| compound | space group | functional | result |
|---|---|---|---|
| Ba2Au3GaSb4 | P-4m2 | r2SCAN+rVV10 | imaginary part of the dielectric constant due to interband transitions at 0.5 eV 29; imaginary part of the dielectric constant due to interband transitions at 0.75 eV 17; imaginary part of the dielectric constant due to interband transitions at 1 eV 15; imaginary part of the dielectric constant due to interband transitions at 1.25 eV 14; imaginary part of the dielectric constant due to interband transitions at 1.5 eV 18; imaginary part of the dielectric constant due to interband transitions at 2 eV 15 |
| PdCu5Zn2 | Pbam | r2SCAN meta-GGA | imaginary part of the dielectric constant due to interband transitions at 3 eV 7.1; imaginary part of the dielectric constant due to interband transitions at 5 eV 6.4 |
| cubic Ga12PdEr4 | Im-3m | r2SCAN meta-GGA | imaginary part of the dielectric constant due to interband transitions at 0.5 eV 121; imaginary part of the dielectric constant due to interband transitions at 0.75 eV 75; imaginary part of the dielectric constant due to interband transitions at 1 eV 58; imaginary part of the dielectric constant due to interband transitions at 1.25 eV 47; imaginary part of the dielectric constant due to interband transitions at 1.5 eV 38; imaginary part of the dielectric constant due to interband transitions at 2 eV 27 |
| Pd2TiIn | P63/mmc | r2SCAN meta-GGA | imaginary part of the dielectric constant due to interband transitions at 0.5 eV 17; imaginary part of the dielectric constant due to interband transitions at 0.75 eV 43; imaginary part of the dielectric constant due to interband transitions at 1 eV 43; imaginary part of the dielectric constant due to interband transitions at 1.25 eV 31; imaginary part of the dielectric constant due to interband transitions at 1.5 eV 29; imaginary part of the dielectric constant due to interband transitions at 2 eV 19 |
| rhombohedral Zn2Au2Pd | R-3m | r2SCAN meta-GGA | imaginary part of the dielectric constant due to interband transitions at 3 eV 8.6; imaginary part of the dielectric constant due to interband transitions at 5 eV 5.5 |
| orthorhombic Nb6Si5 | Ibam | r2SCAN meta-GGA | imaginary part of the dielectric constant due to interband transitions at 3 eV 18; imaginary part of the dielectric constant due to interband transitions at 5 eV 11 |
| orthorhombic CoY3Ge7 | Amm2 | r2SCAN meta-GGA | imaginary part of the dielectric constant due to interband transitions at 0.5 eV 81; imaginary part of the dielectric constant due to interband transitions at 0.75 eV 50; imaginary part of the dielectric constant due to interband transitions at 1 eV 39; imaginary part of the dielectric constant due to interband transitions at 1.25 eV 34; imaginary part of the dielectric constant due to interband transitions at 1.5 eV 30; imaginary part of the dielectric constant due to interband transitions at 2 eV 26 |
| trigonal AlPtBiO6 | P-31c | r2SCAN meta-GGA | imaginary part of the dielectric constant due to interband transitions at 0.5 eV 0.51; imaginary part of the dielectric constant due to interband transitions at 0.75 eV 4.8; imaginary part of the dielectric constant due to interband transitions at 1 eV 8.1; imaginary part of the dielectric constant due to interband transitions at 1.25 eV 9.8; imaginary part of the dielectric constant due to interband transitions at 1.5 eV 11; imaginary part of the dielectric constant due to interband transitions at 2 eV 3.4 |
| tetragonal Rh3Zr2Mg | P4/mmm | r2SCAN meta-GGA | imaginary part of the dielectric constant due to interband transitions at 0.5 eV 65; imaginary part of the dielectric constant due to interband transitions at 0.75 eV 41; imaginary part of the dielectric constant due to interband transitions at 1 eV 34; imaginary part of the dielectric constant due to interband transitions at 1.25 eV 26; imaginary part of the dielectric constant due to interband transitions at 1.5 eV 19; imaginary part of the dielectric constant due to interband transitions at 2 eV 14 |
| Ti2Fe3Si | P63/mmc | r2SCAN meta-GGA | imaginary part of the dielectric constant due to interband transitions at 0.5 eV 84; imaginary part of the dielectric constant due to interband transitions at 0.75 eV 51; imaginary part of the dielectric constant due to interband transitions at 1 eV 46; imaginary part of the dielectric constant due to interband transitions at 1.25 eV 40; imaginary part of the dielectric constant due to interband transitions at 1.5 eV 33; imaginary part of the dielectric constant due to interband transitions at 2 eV 28 |
| CaCo4Sn2Ge4 | I-42m | r2SCAN meta-GGA | imaginary part of the dielectric constant due to interband transitions at 3 eV 18; imaginary part of the dielectric constant due to interband transitions at 5 eV 11 |
| orthorhombic Ru5NbTi6 | Immm | r2SCAN meta-GGA | imaginary part of the dielectric constant due to interband transitions at 0.5 eV 69; imaginary part of the dielectric constant due to interband transitions at 0.75 eV 30; imaginary part of the dielectric constant due to interband transitions at 1 eV 15; imaginary part of the dielectric constant due to interband transitions at 1.25 eV 20; imaginary part of the dielectric constant due to interband transitions at 1.5 eV 28; imaginary part of the dielectric constant due to interband transitions at 2 eV 39 |